First-principles data

HSE06 gives MoVY₂O₆ (P2₁/c, monoclinic) a volume of 11.6 Å³ per atom.

r2SCAN+rVV10 predicts that RuHfCu₂S₅ (R3m, rhombohedral) has a density of 5.92 g/cm³, an energy above competing phases of 88 meV/atom, a cohesive energy of 4.95 eV/atom and a states at Fermi level of 0.39 per eV per atom.

r2SCAN predicts that L12 PdCo₃ has a magnetic moment of 1.52 μB per atom.

Measurements on Bi2O3 (P21/c) find a band gap of 2.8 eV (approximate). G0W0 with spin-orbit coupling gives Bi2O3 (Cmc21) a calculated band gap of 3.78 eV.

r2SCAN gives Cu₂Ca₂Te₃ (P1̄, triclinic) a formation energy of -1.10 eV per atom.

r2SCAN predicts that FeRu3Al2 (P-3m1) has a bulk modulus of 227 GPa.

r2SCAN gives MoZn₂SrN₄ (P2₁3, cubic) a magnetic moment of 0.00 μB per atom.

r2SCAN gives MoPdBa₂Te₄ (P6₃/m, hexagonal) (remark: the magnetic order is undecided) a largest atomic moment of 0.05 μB, a magnetisation of 0.01 T and a size of the spin polarisation at Fermi level of 52 %.

r2SCAN+U gives NaLi₂NiCO₇P (P2₁, monoclinic) a formation energy of -2.15 eV per atom.

r2SCAN+U gives MoNi₂O₅ (Ama2, orthorhombic) a density of 5.25 g/cm³ and an energy above competing phases of 138 meV/atom.

r2SCAN gives IrNiMoSi₂ (Pbcm, orthorhombic) a volume of 13.2 Å³ per atom.

r2SCAN+rVV10 gives Cs6Pb3SnTe (P63mc) a density of 4.93 g/cm³, an energy above competing phases of 91 meV/atom and a cohesive energy of 2.37 eV/atom.